DFT results

DD-RSH-CAM gives a Sn-on-Hf substitution (Sn_Hf) in monoclinic HfO2 a trap level E_t − E_v (0/2-) of 5.28 eV and a trap depth E_c − E_t (0/2-) of 1.50 eV. scalar-relativistic r2SCAN predicts that a single gas-phase pair of neutral Si and Cd atoms (lowest electronic state found, relative to the separate atoms) (remark: not checked against measurements) has a pair interaction energy at an interatomic distance of 0.2 Å of 11873.3 eV, a pair interaction energy at an interatomic distance of 0.25 Å of 7301.0 eV, a pair interaction energy at an interatomic distance of 0.3 Å of 4842.9 eV, a pair interaction energy at an interatomic distance of 0.35 Å of 3373.6 eV, a pair interaction energy at an interatomic distance of 0.4 Å of 2377.7 eV and a pair interaction energy at an interatomic distance of 0.45 Å of 1704.8 eV. one-shot HSE06 on r2SCAN+rVV10 orbitals and geometries gives a slab model of the orthorhombic Pca21 ZrO2 (011) surface (free-standing, 4 cation layers) (polar axis c, with 1 × (F⁻ added on the positive face and O replaced by F on the negative face) per 38 Å² cell) (remark: not checked against measurements; the k-mesh can miss a band edge) an electron affinity χ of the positively poled surface, referenced to the bulk conduction band minimum of 3.57 eV and a depth of the bulk conduction band minimum below the vacuum level of the negative polar face of 1.77 eV. rev-vdW-DF2 predicts that Mo(NH2)I4 adsorbed on the Mo/N-terminated (001) surface of β-Mo2N (remark: some starts fell apart, so it may be short-lived) has a d_min(Mo–N), adsorbate Mo to surface N of 2.15 Å, a minimum Mo-Mo bond length between adsorbate and surface of 2.48 Å, a d_min(I–Mo), adsorbate I to surface Mo of 2.82 Å, a d_min(N–Mo), adsorbate N to surface Mo of 2.15 Å, a max. Mo-I bond length (adsorbate) of 3.07 Å and a Mo-N bond length of the adsorbed species of 2.12 Å. transition-state theory on r2SCAN+rVV10 gives the reaction B-O + HCl → B-Cl + H-O of one molecule with one B-O bond in B/P co-doped amorphous silica (3 B and 2 P per 14 Si, Si28B6P4O75 supercell) (at one 1.35 Å bond picked as typical, with the attacked B bonded to 3 O, and the leaving O to 1 B and 1 Si at an angle of 142° to the bond) (remark: not checked against measurements; the glass is a bond-switching model; the highest of 2 saddles; no tunnelling or back reaction) a lg A at 25 °C (prefactor A in s⁻¹, incl. ZPVE contribution) of 12.1, a log10 of the rate constant in s⁻¹ from the pre-reaction complex at 400 °C of 0.2, a log₁₀ k_eff (effective rate per bond in s⁻¹, equilibrium with 1 bar gas, 400 °C) of -5.5, a lg A at 400 °C (prefactor A in s⁻¹, incl. ZPVE contribution) of 11.9, a log10 of the rate constant in s⁻¹ from the pre-reaction complex at 900 °C of 5.1 and a log₁₀ k_eff (effective rate per bond in s⁻¹, equilibrium with 1 bar gas, 900 °C) of -0.8. PBEsol predicts that Pt-Al divacancy in PtAl in P213 (remark: the same calculation in r2SCAN missed its lab check on diffusion in compounds; a lower path may exist) has a migration barrier of 1.15 eV and a diffusion activation energy Q, E_f + E_m, stoichiometric composition at 300 °C of 4.23 eV. r2SCAN-D4//ωB97X-D3(BJ) predicts that the gas-phase dissociative ionization e⁻ + In(iPr)3 → In(iPr)2 + iPr⁺ + 2 e⁻ (remark: not checked against measurements) has a reaction threshold energy from thermochemistry at 0 K of 9.27 eV. PBE0-D3(BJ)//ωB97X-D3(BJ) predicts that the oxidative-addition pathway from Ir(acac)(CO) + SiH2Cl2 to IrH(SiHCl2)(acac)(CO) in the gas phase (acac: acetylacetonate) (remark: the same calculation in ωB97M-V missed its lab check on transition metals' reaction enthalpies) has an enthalpy of reaction at 298 K of -275.8 kJ mol⁻¹. RPBE//rev-vdW-DF2 predicts that the reaction Al(N(CH3)2)3(g) + Rh(CH2CHCH2)(CO)2(g) → RhAl(s) + CH3CHCH2(g) + HN(CH3)2(g) + 2 CH3NCH2(g) + 2 CO(g) (remark: this method missed its lab check, putting depositions too far uphill) has a reaction energy without zero-point or thermal corrections of 1.00 eV, a free energy change of the reaction at 200 °C, 1 bar of each gas of -2.19 eV, a free energy change of the reaction at 300 °C, 1 bar of each gas of -2.79 eV and a free energy change of the reaction at 400 °C, 1 bar of each gas of -3.39 eV. LAK + Landauer transport gives the Σ29 (520)[001] symmetric tilt grain boundary in CsCl-type IrAl (remark: the same calculation in r2SCAN missed its lab check on pure metals' clean boundaries) a RA product of 13.7 fΩ m², a ⟨R⟩, average electron reflection probability of 79.5 % and a Landauer conductance per unit cross-sectional area of 0.05812 ×10¹⁵ S/m². rev-vdW-DF2 gives Cl-covered tetragonal WSi2(112) surface with Si termination (atomic Cl adlayer) (1.24 nm² cell) (remark: the surface itself rearranges; may be far too high, as forms that rebuild the surface were set aside) an eΦ at an adsorbate coverage of 12.9 per nm² of 5.56 eV, a layer-averaged Bader charge of the adsorbates at a surface density of 12.9 nm⁻² of -0.69 e, an eΦ at an adsorbate coverage of 14.5 per nm² of 6.19 eV and a layer-averaged Bader charge of the adsorbates at a surface density of 14.5 nm⁻² of -0.74 e. HSE06 ΔSCF on r2SCAN+rVV10 geometries gives a Ta atom (in Cl5Ta; bonded to 5 Cl, and to O of the surface) of reacted TaCl5 (inserted into a surface Si-O bond) on dried a-SiO2 with strained, exposed Si atoms and 1.4 free OH groups per nm² (coverage 0.69 per nm²) (remark: its lab check passed, but had no case like this; one small patch, and a learned potential made the glass; the surface is metastable, as it has a lower form; its calibration, in a metal, may not carry over; other products may be lower; less sure for a transition metal in a compound) a binding energy E_b of the tantalum 4f7/2 level with respect to the vacuum level of the surface without adsorbates (calibrated to one measured line) of 32.82 eV. ωB97M-V without VV10//ωB97X-D3(BJ) predicts that gaseous Mo(NH2)4 (name: tetraamidomolybdenum) (remark: not checked against measurements) has a mean static electronic polarizability volume α′ of 12.8 Å^3. CCSD(T)//ωB97X-D3(BJ) predicts that the gas-phase dissociation SnMe(NH2)2 → SnMe(NH2) + NH2 (remark: not checked against measurements) has a BDE at 0 K of 1.58 eV. ωB97M-V//ωB97X-D3(BJ) predicts that electron-impact dissociative attachment of AlH2(NH3) gas forming AlH(NH3) and H⁻ (remark: not checked against measurements) has a reaction threshold energy from thermochemistry at 0 K of 1.60 eV. r2SCAN+rVV10 predicts that Hf(NMe2)4 on the clean Rh(111) surface (coverage 1.01 per nm², intact) has an energy cost of deforming the surface to its adsorbed geometry of 0.62 eV, a molecular deformation energy on adsorption of 1.29 eV, an adsorbate-surface interaction energy E_int at the adsorbed geometry of -5.96 eV and a ΔE_c,nl on adsorption (nonlocal dispersion term) of -1.51 eV. HSE06 on r2SCAN geometries gives an In atom (bonded to 5 O; 3.83 Å from the defect) at interstitial H (charge +1; as a hydroxyl; nearest metals Zn at 2.5 Å, In at 2.6 Å, In at 2.9 Å, In at 3.1 Å and Ga at 3.2 Å) in amorphous indium gallium zinc oxide with an atomic ratio of In:Ga:Zn = 4:2:3 (remark: such values missed their lab check, which had only other elements; a learned potential made the glass) a ¹¹⁵In nuclear quadrupole coupling constant (C_Q) of 268 MHz. B2GP-PLYP-D3(BJ)//ωB97X-D3(BJ) predicts that the gas-phase ion-pair formation e⁻ + GeCl2(OtBu) → GeCl2⁻ + OtBu⁺ (rearranged) + e⁻ (remark: not checked against measurements) has a reaction threshold energy from thermochemistry at 0 K of 6.28 eV. harmonic transition-state theory on r2SCAN+rVV10//rev-vdW-DF2 gives the reaction C2H2* → CHC* + H* on Co/Si-terminated CoSi(100) (remark: the same calculation in rev-vdW-DF2 missed its lab check on barriers; the slab's lower magnetic state isn't used) a log10(k_1/s⁻¹), forward step, T = 200 °C of 6.7, a log10(k_1/s⁻¹), forward step, T = 300 °C of 7.9, a log10(k_1/s⁻¹), forward step, T = 400 °C of 8.7, a log10 of the backward rate constant in site⁻¹ s⁻¹ at 300 °C and unit coverages of 11.1 and a log10 of the fraction of gas-phase collisions with the surface that lead to reaction at 300 °C of 0.0. ωB97M-V//PBE0-D3(BJ) predicts that the gas-phase reaction ReO3Me → ReO3 + Me has a bond-breaking enthalpy at 298 K of 332.7 kJ mol⁻¹, a ΔG_rxn at 298 K and 1 bar of 283 kJ mol⁻¹, a ΔG_rxn at 500 K and 1 bar of 250 kJ mol⁻¹ and a ΔG_rxn at 700 K and 1 bar of 217 kJ mol⁻¹. HSE06 predicts that an O vacancy near the interface of amorphous Al2O3 on amorphous In3GaZn2O8 (0.6 Å into the amorphous In3GaZn2O8 from interface 2, total charge 0, reaction: the O vacancy + H2 → 2 H on its cations) (remark: one path at one site in one model; an end point may not be fully relaxed; the path dips below its end; the products have a lower arrangement; not checked against measurements) has a FS energy referenced to the separated reactants, neutral site and gas-phase H2 of 0.16 eV. r²SCAN predicts that Pd2Si in #189 (remark: not checked against measurements; the crystal distorts easily, so it may depend on the cell) has a Schottky disorder energy per formula unit, well-separated vacancies of 3.27 eV, an energy to form two complementary antisites, unbound and far apart of 3.55 eV and a palladium vacancy-interstitial pair formation energy, defects far apart of 1.67 eV. LAK on r2SCAN geometries gives an O atom (bonded to 1 In, 1 Ga and 2 Zn at 1.86 to 2.20 Å) (the lower in coupling of 2 such) in amorphous indium gallium zinc oxide with an atomic ratio of In:Ga:Zn = 2:1:3 (defect-free, quenched sample 2) (remark: such values missed their lab check; a learned potential made the glass) a C_Q(¹⁷O) of -2.46 MHz. PBE0-D3(BJ)//ωB97X-D3(BJ) predicts that electron-impact dissociative attachment of ICl3 gas forming ICl2 and Cl⁻ (remark: not checked against measurements) has a reaction threshold energy from thermochemistry at 0 K of -1.91 eV.